Calculated properties

monoclinic HfO2 (P21/c), Cu on Hf's site, net spin 1 μB at charge 0 and 2 μB at charge -1, in a metastable form at charge 0 by HSE06 hybrid DFT (remark: the same atoms are lower as another defect; may be a broken-symmetry spin state; the spin is unsure; from an extrapolated curve; such values missed their lab check) -> relaxation energy (charge 0, from the geometry of charge -1) 0.95 eV, Huang Rhys factor (charge 0, from the geometry of charge -1) 28